Calculated properties

Within GGA-PBE, orthorhombic Ti4PbSnBa2O12 (Amm2, #38) is found to have a mixing energy relative to BaPbTi2O6 and BaSnTi2O6 in the I4mm structure of -2.451 meV per atom.